Simulation summary

1. Sn3F8 (tritin octafluoride) [P21/c]: r2SCAN+rVV10 net magnetization 0.0 μB per atom